Computed values

compound & space group & method & result \\
\hline
strontium silver plutonium oxide Sr$_2$AgPuO$_6$ & C2/m, no. 12 & r²SCAN+U & shortest Pu–O bond length 1.99 angstrom; shortest Ag–O bond length 2.31 angstrom; shortest Sr–O bond length 2.48 angstrom \\
intermetallic BaPdCu$_2$Ga$_4$ & R$\bar{3}$m, no. 166 & DFT (r2SCAN) & shortest Cu–Ga bond length 2.50 angstrom; shortest Pd–Ga bond length 2.64 angstrom; shortest Ba–Ga bond length 3.36 angstrom \\
Gd$_2$O$_2$(SeO$_4$) & I$\bar{4}$2m, no. 121 & DFT (r2SCAN) & shortest Se–O bond length 1.64 angstrom; shortest Gd–O bond length 2.31 angstrom \\
calcium gallium tin hydride CaGaSnH & P3m1, no. 156 & DFT (r2SCAN) & shortest Ga–H bond length 1.70 angstrom; shortest Ca–H bond length 2.52 angstrom; shortest Ga–Sn bond length 2.64 angstrom \\
La$_2$Te$_2$S & Cmc2$_1$, no. 36 & r²SCAN+rVV10 & shortest La–S bond length 2.78 angstrom; shortest La–Te bond length 3.19 angstrom \\
intermetallic Cu$_2$Au$_3$Al$_2$ & C2/m, no. 12 & DFT (r2SCAN) & shortest Cu–Al bond length 2.57 angstrom; shortest Au–Al bond length 2.61 angstrom \\
intermetallic Ca$_2$Pd$_4$Zn$_5$ & Fmmm, no. 69 & DFT (r2SCAN) & shortest Pd–Zn bond length 2.55 angstrom; shortest Ca–Pd bond length 3.09 angstrom \\
barium silver zirconium fluoride BaAgZr$_2$F$_{11}$ & I4$_1$/a, no. 88 & DFT (r2SCAN) & shortest Zr–F bond length 2.02 angstrom; shortest Ag–F bond length 2.31 angstrom; shortest Ba–F bond length 2.71 angstrom \\
cesium thallium aluminum fluoride CsTl$_2$AlF$_6$ & R$\bar{3}$m, no. 166 & DFT (r2SCAN) & shortest Al–F bond length 1.82 angstrom; shortest Tl–F bond length 2.72 angstrom; shortest Cs–F bond length 2.98 angstrom \\
cesium sodium zirconium chloride CsNaZrCl$_6$ & P$\bar{3}$1c, no. 163 & r²SCAN+rVV10 & shortest Zr–Cl bond length 2.48 angstrom; shortest Na–Cl bond length 2.75 angstrom; shortest Cs–Cl bond length 3.43 angstrom \\
intermetallic W$_2$CoIr$_9$ & P4/mmm, no. 123 & DFT (r2SCAN) & shortest W–Ir bond length 2.65 angstrom; nearest-neighbour Ir–Ir distance 2.71 angstrom; shortest Co–Ir bond length 2.72 angstrom \\
Pd$_6$SiAs$_2$ & P$\bar{6}$2m, no. 189 & DFT (r2SCAN) & shortest Pd–Si bond length 2.46 angstrom; shortest Pd–As bond length 2.51 angstrom \\